DFT-HSE06 run on AlBN2 (space group Pc), (010) face, 16.9 Å thick film finished: specific surface energy = 2.3 J/m^2
PET-OMat-S (machine-learned potential) run on ZnRhHfSc (space group P4mm), (110) face, 9.1 Å thick film finished: specific surface energy = 1.4 J/m^2
r²SCAN+rVV10 run on Co4Rh3 (space group R-3m), (11-20) face, 5.2 Å thick film finished: specific surface energy = 2.7 J/m^2
DFT-HSE06 run on TiTaCN (space group R3m), (11-20) surface, 7.7 Å film (remark: doubtful: it includes the strain energy of another functional's geometry) finished: specific surface energy = 3.2 J/m^2